| formula | symmetry | functional | reflectance at a wavelength of 450 nm [%] | reflectance at a wavelength of 550 nm [%] | reflectance at a wavelength of 633 nm [%] | reflectance at a wavelength of 650 nm [%] |
|---|---|---|---|---|---|---|
| trigonal SrMgPd2Ga2 | P-3m1 | DFT (r2SCAN) | 42 | 76 | 78 | 77 |
| hexagonal ScRh3 | P6_3/mmc | DFT (r2SCAN) | 57 | 59 | 62 | 62 |
| tetragonal NaPt2Ga2 | P4/mbm | DFT (r2SCAN) | 44 | 54 | 57 | 57 |
| Sr2MgPt2In3 | Cm | DFT (r2SCAN) | 51 | 48 | 50 | 52 |
| MnPtAu2 | P4/mmm | DFT (r2SCAN) | 63 | 62 | 66 | 67 |
| orthorhombic Sc4GeSe3 | Cmmm | DFT (r2SCAN) | 30 | 38 | 32 | 31 |
| Ca2Sc4P3O2 | I4/mmm | DFT (r2SCAN) | 23 | 17 | 21 | 24 |
| tetragonal HfNbAg | P4/nmm | DFT (r2SCAN) | 56 | 57 | 53 | 53 |